Relaxed structures from a DFT study of the gas-phase abstraction Ti(N(CH3)2)2Cl2 + SiH3 → Ti(N(CH3)2)2Cl + SiH3Cl

They can include metastable forms and fragments. Learned potentials proposed many of the starting structures.

The products' complex (4 C, 2 Cl, 15 H, 2 N, 1 Si and 1 Ti atoms, doublet), relaxed in ωB97X-D3(BJ):
25
pbc="F F F"
Ti 0.153 -0.076 0.222
C -2.559 -1.287 0.78
H -2.785 -1.78 1.745
H -2.171 -2.059 0.096
H -3.516 -0.92 0.361
N -1.597 -0.22 0.939
C -2.023 0.803 1.875
H -1.234 1.565 2.001
H -2.227 0.382 2.878
H -2.939 1.323 1.531
C 0.151 -2.172 -1.98
H 0.094 -1.92 -3.057
H 0.692 -3.135 -1.894
H -0.879 -2.332 -1.624
N 0.795 -1.125 -1.221
C 2.156 -0.857 -1.651
H 2.799 -1.753 -1.56
H 2.611 -0.072 -1.023
H 2.195 -0.515 -2.704
Cl 1.739 0.3 1.905
Cl 0.378 2.305 -0.632
Si 1.838 3.208 0.605
H 3.114 2.505 0.41
H 1.315 3.265 1.978
H 1.901 4.567 0.018

The reactants' complex (4 C, 2 Cl, 15 H, 2 N, 1 Si and 1 Ti atoms, doublet), relaxed in ωB97X-D3(BJ):
25
pbc="F F F"
Ti -0.089 0.394 0.786
C 2.543 -0.153 -0.61
H 3.239 -0.941 -0.266
H 3.147 0.657 -1.06
H 1.896 -0.578 -1.39
N 1.741 0.345 0.485
C 2.516 0.93 1.568
H 3.109 1.791 1.211
H 1.853 1.295 2.37
H 3.198 0.183 2.015
C -0.909 -1.852 -0.859
H -0.26 -2.255 -1.657
H -0.639 -2.338 0.09
H -1.955 -2.117 -1.095
N -0.752 -0.412 -0.751
C -1.085 0.331 -1.953
H -0.95 1.409 -1.785
H -2.136 0.157 -2.245
H -0.437 0.022 -2.793
Cl -0.552 2.598 0.925
Cl -0.353 -0.849 2.653
Si -2.923 0.364 1.081
H -3.346 -1.061 0.997
H -3.375 0.967 2.36
H -3.484 1.113 -0.076
